First-principles data

At the rVV10 level, rhombohedral GeBi2Se4 [#166] (remark: without LO-TO splitting) shows a highest Γ-point phonon frequency of 173 cm^-1.
According to rVV10, La2GaSbTe6 [Cm] (remark: without LO-TO splitting) has a highest Γ-point phonon frequency of 206 cm^-1.
According to SOGGA, rhombohedral MgCdO2 [#160] (under 2 GPa pressure) (remark: without LO-TO splitting) has a highest Γ-point phonon frequency of 574 cm^-1.
According to MACE-MPA-0 (machine-learned potential), tetragonal CaCo2GeP [#107] (remark: without LO-TO splitting) has a highest Γ-point phonon frequency of 329 cm^-1.